Computed values

- TiAu2 [I4/mmm]: r²SCAN DOS within ~0.4 eV of E_F 0.498 states/eV per atom, spin polarisation of the electronic states near the Fermi level 42.45 %, largest local magnetic moment (spin contribution) 0.414 Bohr magnetons
- Ba4SrB3N6 [Im-3m], K substituting for Ba, 1 in 8: r²SCAN DOS within ~0.4 eV of E_F 0.363 states/eV per atom
- Na3H2I, (100) film, approximately 9 Å thick, indexed in the unit cell of the ordered structure: HISS theoretical band gap 4.75 eV
- monoclinic W2Mo2P5As3 [Cm, No. 8], neutral As vacancy (VAs) (next to 2 Mo, 1 P and 1 W), 36-site supercell: r²SCAN mean outward relaxation of the nearest neighbours around the defect 0.001 angstrom, maximum atomic displacement in the host lattice 0.213 angstrom